DFT results

Rb3TaSe2Po2 (110) (Fmm2, #42), 21.2 Å thick film by r2SCAN -> γ_surf 0.18 J/m2
YNiCuSi2 (100) (I-4m2, #119), 7.9 Å thick film by PBEsol -> γ_surf 1.96 J/m2